RbCaBr2I (Pmma), -1.2% uniaxial strain along [001] by PBE => conduction-band effective mass 0.35 m_0
Zr2SnPtS8 (C2/m) by GFN1-xTB (tight binding) (remark: doubtful: the gap is so narrow that the bands may be inverted) => conduction-band effective mass 0.50 m_0